Calculated properties

PbK2GeBr6 [R3], under 3 GPa by r2SCAN meta-GGA => volume 31.3 Å³ per atom
C15b SnCu4Mg by SCAN+rVV10 => volume 13.9 Å³ per atom
NiTa [P4/nmm] by HSE06 hybrid DFT => lowest optical phonon at the zone centre (negative if imaginary) 146.0 cm⁻¹
CrNb3C4 [Pm-3m] by RPA@PBEsol (remark: doubtful: it includes the strain energy of another functional's geometry) => formation energy -0.41 eV per atom
AlInCa [P-62m] by r2SCAN meta-GGA (remark: doubtful) => density of states within about 0.2 eV of the Fermi level 0.363 states/eV per atom
YInSc2N4 [C2/m] by DFT-LDA (remark: doubtful: it includes the strain energy of another functional's geometry) => formation energy -1.87 eV per atom
zinc-blende GaAs [F-43m], (110) biaxial strain, ε = +2% by r2SCAN meta-GGA => computed smallest direct gap 0.542 eV; vs measured: unstrained GaAs (ZnS type, F-43m): band gap 1.35 eV (298 K)
Hf5S3Se5Te2 [P3m1], +4.5% equibiaxial strain in (0001), other strain components zero by SOGGA => computed band gap 0.00 eV
SnMo2N [P63/mmc] by r2SCAN meta-GGA => formation energy -0.02 eV per atom
Sn3S2Se4 [P3m1], +1% axial strain in the [0001] direction by rVV10 (remark: without LO-TO splitting) => highest zone-center phonon 291 cm⁻¹
InKO2 [P63/mmc] by N12 => elastic constant C33 167.2 GPa, elastic constant C44 34.98 GPa, Poisson's ratio (Hill average) 0.280, longitudinal speed of sound in a polycrystal 5.481 km/s, transverse speed of sound in a polycrystal 3.030 km/s, elastic Debye temperature 413.6 K
ZrTa5CN2 [P3m1] by r2SCAN meta-GGA => density 13.74 g/cm³, mean distance to the nearest neighbour 2.191 Å, lattice constant a 3.121 Å, lattice constant c 14.85 Å, mean distance from the Zr site to its 3 nearest neighbours 2.269 Å
AlBa2AsO6 [Fm-3m] by AM05 (remark: doubtful) => mean electronic relative permittivity 5.389, long-wavelength refractive index (mean over directions) 2.321
AlV [Cmmm] by PET-OMAD-S (machine-learned potential) (remark: doubtful: it relaxed to a cell whose proportions differ from the given one's by over 8%) => volume 13.8 Å³ per atom
SnTiLi4N4 [C2/m] by DFT (PBEsol) => bulk modulus 127 GPa
Cd4SSe2Te [R3m], (10-10) biaxial strain, ε = +1% by MACE-MPA-0 (machine-learned potential) (remark: without LO-TO splitting) => highest zone-center phonon 243 cm⁻¹